Computed values

1. FeSc17Ir6O36 [P1, triclinic]: r2SCAN (remark: the magnetic order is undecided) maximum on-site magnetic moment 3.81 μ_B, magnetization 0.08 T, min(E_non-FM) − E_FM 0.0 meV per magnetic atom
2. ScCoAl [Amm2, orthorhombic], (100) slab: r2SCAN r2SCAN energy change on adsorption of NH3 without dissociation -0.95 eV